Calculated properties

AlCl3 adsorbed on hydroxylated m-HfO2(-111), 2.3 terminal + 2.3 bridging OH nm⁻², coverage 0.76 × 10¹⁴ cm⁻², molecular state; ωB97M-V//r2SCAN+rVV10 (remark: not checked against measurements; counts from the monomer, though the vapour can be largely dimers); energy of adsorption, negative when adsorption is favorable -3.44 eV
AlMe3 adsorbed on amorphous SiO2 with 4.1 F per nm², coverage 0.69 × 10¹⁴ cm⁻², molecular state; CCSD(T)-corrected RPA+rSE//r2SCAN+rVV10 (remark: not checked against measurements; one small patch, and a learned potential made the glass; counts from the monomer, though the vapour can be largely dimers; the surface is metastable, as it has a lower form; at best metastable, as a reacted form is lower in r2SCAN+rVV10); energy of adsorption, negative when adsorption is favorable -0.49 eV
Ni(iPr-dad)2 adsorbed on Ni-terminated δ-Ni2Si(100) (axes b < a < c), iPr-dad: 1,4-diisopropyl-1,4-diazabutadiene; r2SCAN+rVV10//rev-vdW-DF2 (remark: the same calculation in rev-vdW-DF2 missed its lab check; may include the slab's own magnetism); Ead (negative = bound) -2.90 eV; energy of formation from Ni(s), CH4(g), NH3(g) and H2(g) 14.98 eV
HfCl4 on fluorinated rutile GeO2(110) (5.6 terminal F and 5.6 bridging F per nm²), coverage 0.93 × 10¹⁴ cm⁻², molecular state; r2SCAN+rVV10 (remark: not checked against measurements; depends on the slab's thickness); energy of adsorption, negative when adsorption is favorable -0.57 eV
trisilylamine adsorbed on bare TiN(111), ending in Ti, coverage 1.08 × 10¹⁴ cm⁻², molecular state; vdW-DF2 (remark: the same calculation in r2SCAN+rVV10 missed its lab check; may include a change of the slab's magnetic state; at best metastable, as a reacted form is lower in r2SCAN+rVV10); energy of adsorption, negative when adsorption is favorable -4.38 eV
adsorbed F atom on AlN(10-10) with every outermost Al capped by one OH and every outermost N by one H, adsorbate density 1.08 nm^-2; rev-vdW-DF2//r2SCAN+rVV10 (remark: not checked against measurements; the surface is metastable, as it has a lower form; a bond of the surface opens); energy of adsorption, negative when adsorption is favorable -2.28 eV; adsorption energy with respect to 1/2 F2(g) -1.10 eV
Co(iPr-dad)2 adsorbed on Co/Si-terminated CoSi(100), iPr-dad: 1,4-diisopropyl-1,4-diazabutadiene; rev-vdW-DF2 (remark: this method missed its lab check; an adsorbed state has a lower form, perhaps behind a barrier); Ead (negative = bound) -2.17 eV; energy of formation from Co(s), CH4(g), NH3(g) and H2(g) 13.86 eV
cyclo[CH(SiH3)CHCHCHCH]* on Ni/Si-terminated NiSi(111); r2SCAN+rVV10//rev-vdW-DF2 (remark: the same calculation in rev-vdW-DF2 missed its lab check); Ead (negative = bound) -2.10 eV; ΔEf (vs. SiH4(g), CH4(g), H2(g)) 4.66 eV
EtOH adsorbed on Ru(0001), with a full layer of H in fcc hollows, coverage 0.99 × 10¹⁴ cm⁻², molecular state; vdW-DF2 (remark: not checked against measurements); energy of adsorption, negative when adsorption is favorable -0.30 eV
NO adsorbed on Si-terminated t-MoSi2(112); rev-vdW-DF2 (remark: this method missed its lab check; the surface itself rearranges); Ead (negative = bound) -2.53 eV; ΔEf (vs. NH3(g), H2O(g), H2(g)) 1.68 eV
SiMe3F adsorbed on Si(100)-(2×1), with one Cl on each dimer atom, coverage 0.85 × 10¹⁴ cm⁻², molecular state; r2SCAN+rVV10 (remark: not checked against measurements); energy of adsorption, negative when adsorption is favorable -0.28 eV
(allyl)(cyclopentadienyl)palladium adsorbed on hydroxylated α-Al2O3(0001), with 15.3 bridging OH per nm², coverage 0.73 × 10¹⁴ cm⁻², molecular state; RPBE-D3//r2SCAN+rVV10 (remark: not checked against measurements); energy of adsorption, negative when adsorption is favorable -0.93 eV
Ru(acac)3 adsorbed on β-Si3N4(0001) with 6.0 NH2 and 6.0 NH per nm², coverage 0.67 × 10¹⁴ cm⁻², molecular state; r2SCAN+rVV10 (remark: not checked against measurements); energy of adsorption, negative when adsorption is favorable -1.00 eV
HF on clean NiO(100), coverage 0.73 × 10¹⁴ cm⁻², molecular state; r2SCAN+rVV10 (remark: not checked against measurements; no Hubbard U; at best metastable, as a reacted form is lower in r2SCAN+rVV10); energy of adsorption, negative when adsorption is favorable -0.72 eV
HBr adsorbed on hydroxylated bixbyite In2O3(111), with 3.4 bridging OH per nm², coverage 0.56 per nm², intact; r2SCAN+rVV10 (remark: not checked against measurements; at best metastable, as a reacted form is lower in r2SCAN+rVV10); energy of adsorption, negative when adsorption is favorable -0.37 eV
CoCp2 adsorbed on Si0.5Ge0.5(100)-(2×1), with one H on each dimer atom, coverage 0.82 × 10¹⁴ cm⁻², molecular state; r2SCAN+rVV10 (remark: not checked against measurements; the gap nearly closes, so it's sensitive to the cell and method; one random arrangement of the alloy); energy of adsorption, negative when adsorption is favorable -0.51 eV